First-principles data

Task: estimate the HSE06 result for Ge_Ti in anatase (TiO2) (charge +1, spin 1/2, about Cs symmetry, nucleus: Ti with 6 O at 1.83 to 2.09 Å, 2.09 Å from the atom with the most spin).
Answer: principal value of A(⁴⁷Ti) with the smallest magnitude 2.44 MHz, principal titanium-47 hyperfine parameter of intermediate magnitude 2.98 MHz, largest-magnitude principal value of the ⁴⁷Ti hyperfine tensor 3.02 MHz and core-polarization contribution to the ⁴⁷Ti isotropic hyperfine coupling -1.10 MHz